Calculations on the (110) surface of Y-Sc-Ag compound Y3ScAg2 (space group P4/mmm, #123) (7.5 Å film) with HSE06 hybrid DFT yield a density of states within about 0.2 eV of the Fermi level of 0.942 states/eV per atom.
With r2SCAN meta-GGA, we obtain for the (101) surface of Ag7Cu3 (space group P4/mmm) (8.4 Å film) a density of states within about 0.2 eV of the Fermi level of 0.310 states/eV per atom.
With PBEsol+SOC, we obtain for a slab cut parallel to the (001) plane of magnesium yttrium selenide MgY2Se3 (about 9 Å thick (on the ordered crystal's own axes)) a density of states within about 0.2 eV of the Fermi level of 0.538 states/eV per atom.
Calculations on the (0001) surface of Ag-Cu compound AgCu8 (space group R-3, #148) (18.8 Å film) with HSE06 hybrid DFT yield a density of states within about 0.2 eV of the Fermi level of 0.233 states/eV per atom.